{"compound": "monoclinic InGaZnO4", "space_group": "P2/m, #10", "system": "tungsten at the indium position adjacent to a zinc vacancy, Ga and Zn ordered in rows, charge +1, on the In site with 6 O at 2.17 to 2.23 Å, atom: W with 7 O at 1.82 to 2.39 Å, part of the defect", "method": "r2SCAN ΔSCF", "remark": "such values missed their lab check, which had only other elements", "initial-state term of ΔEB(W 4f) (reference: W on the Ga site, defect charge +3) [eV]": -0.65}
{"compound": "clean W(100)", "system": "one impact of a neutral 15 eV He atom, 0° off-normal, 0 K slab, initial line of flight 1.86 and 1.99 Å from two W atoms of the top layer, depth z positive into the slab from the outermost host atom", "method": "r2SCAN molecular dynamics", "remark": "one trajectory, not a mean", "kinetic energy (KE) of the substrate atoms at a simulation time of 0.5 fs [eV]": 0.00, "kinetic energy (KE) of the substrate atoms at a simulation time of 2.9 fs [eV]": 0.00, "kinetic energy (KE) of the substrate atoms at a simulation time of 5.4 fs [eV]": 0.00, "kinetic energy (KE) of the substrate atoms at a simulation time of 7.8 fs [eV]": 0.00, "kinetic energy (KE) of the substrate atoms at a simulation time of 10.4 fs [eV]": 0.00, "kinetic energy (KE) of the substrate atoms at a simulation time of 13.3 fs [eV]": 0.02}
{"compound": "reaction B(CH3)3(g) + SiH4(g) → CH3B(CH3)SiH3(g) + CH4(g)", "method": "ωB97M-V//ωB97X-D3(BJ)", "remark": "not checked against measurements", "enthalpy of activation at 298 K (singlet pathway, from separated reactants) [kJ mol⁻¹]": 129.7}
{"compound": "aluminum and tantalum co-doped HfO2, antipolar orthorhombic phase (Pbca), at 12.5% and 12.5% of cation sites, respectively", "system": "relaxed lattice parameters and positions (zero stress), one Hf24Al4Ta4O64 SQS, no configurational averaging", "method": "HSE06 on r2SCAN+rVV10 geometries", "remark": "not checked against measurements", "relative energy (polar Pca2_1 phase = 0) [meV per formula unit]": 34.8}